{"compound": "B3N2P", "space_group": "I-4m2", "method": "AM05", "lowest zone-center optical phonon frequency (negative if imaginary) [cm^-1]": 348.4, "orientationally averaged electronic relative permittivity ε_r,∞": 8.119, "orientationally averaged refractive index in the long-wavelength limit": 2.849}